Task: estimate the r²SCAN+rVV10 result for monazite-type LaAsO4.
Answer: hole effective mass in the heaviest direction 7.28 mₑ, energy separation between the highest and second-highest valence bands at the VBM k-point 0.35 eV, smallest splitting between the lowest and next conduction bands near the conduction band minimum 0.39 eV, smallest separation ΔE_min to the next band for near-edge hole states 0.09 eV, energy separation between the CBM and the opposite-spin conduction band edge 0.00 eV and energy separation between the VBM and the opposite-spin valence band edge 0.00 eV

Q: What does DFT (r2SCAN) give for Pb2Sn(PO4)2 (space group C2/c, #15)?
A: The hole effective mass in the heaviest direction is 5.43 mₑ, the energy separation between the highest and second-highest valence bands at the VBM k-point is 0.44 eV, the smallest splitting between the lowest and next conduction bands near the conduction band minimum is 0.62 eV, the smallest separation ΔE_min to the next band for near-edge hole states is 0.01 eV, the energy separation between the CBM and the opposite-spin conduction band edge is 0.00 eV and the energy separation between the VBM and the opposite-spin valence band edge is 0.00 eV.

Q: What does r²SCAN+rVV10 give for LiInF4 (space group Pbcn) (remark: or more)?
A: The hole effective mass in the heaviest direction is 50 mₑ.

Task: estimate the r²SCAN+rVV10 result for cristobalite-type BAsO4.
Answer: hole effective mass in the heaviest direction 3.39 mₑ, energy separation between the highest and second-highest valence bands at the VBM k-point 0.30 eV, smallest splitting between the lowest and next conduction bands near the conduction band minimum 2.93 eV and smallest separation ΔE_min to the next band for near-edge hole states 0.00 eV

Task: estimate the r²SCAN+rVV10 result for TlAlF6 (space group R-3, #148).
Answer: hole effective mass in the heaviest direction 3.76 mₑ, energy separation between the highest and second-highest valence bands at the VBM k-point 0.13 eV, smallest splitting between the lowest and next conduction bands near the conduction band minimum 5.00 eV and smallest separation ΔE_min to the next band for near-edge hole states 0.06 eV

Task: estimate the r²SCAN+rVV10 result for CaHg2F6 (space group I4/mmm, #139).
Answer: hole effective mass in the heaviest direction 8.86 mₑ, energy separation between the highest and second-highest valence bands at the VBM k-point 0.00 eV, smallest splitting between the lowest and next conduction bands near the conduction band minimum 2.41 eV and smallest separation ΔE_min to the next band for near-edge hole states 0.00 eV

Q: What does r²SCAN+rVV10 give for InCl3 (space group C2/m, #12)?
A: The hole effective mass in the heaviest direction is 6.79 mₑ, the energy separation between the highest and second-highest valence bands at the VBM k-point is 0.15 eV, the smallest splitting between the lowest and next conduction bands near the conduction band minimum is 0.63 eV and the smallest separation ΔE_min to the next band for near-edge hole states is 0.01 eV.

Task: estimate the DFT (r2SCAN) result for TlGaF6 (space group Pmmm) (remark: or more).
Answer: hole effective mass in the heaviest direction 50 mₑ

Q: What does r²SCAN+rVV10 give for cubic double perovskite Pb2MgWO6?
A: The hole effective mass in the heaviest direction is 0.52 mₑ, the energy separation between the highest and second-highest valence bands at the VBM k-point is 0.26 eV, the smallest splitting between the lowest and next conduction bands near the conduction band minimum is 0.00 eV and the smallest separation ΔE_min to the next band for near-edge hole states is 0.16 eV.

Task: estimate the r²SCAN+rVV10 result for CaAs2O6 (space group P-31m).
Answer: hole effective mass in the heaviest direction 8.13 mₑ, energy separation between the highest and second-highest valence bands at the VBM k-point 0.22 eV, smallest splitting between the lowest and next conduction bands near the conduction band minimum 1.61 eV and smallest separation ΔE_min to the next band for near-edge hole states 0.02 eV

Task: estimate the DFT (r2SCAN) result for Na2TeBr6 (space group R-3, #148).
Answer: hole effective mass in the heaviest direction 8.22 mₑ, energy separation between the highest and second-highest valence bands at the VBM k-point 0.64 eV, smallest splitting between the lowest and next conduction bands near the conduction band minimum 0.04 eV, smallest separation ΔE_min to the next band for near-edge hole states 0.37 eV, energy separation between the CBM and the opposite-spin conduction band edge 0.00 eV and energy separation between the VBM and the opposite-spin valence band edge 0.00 eV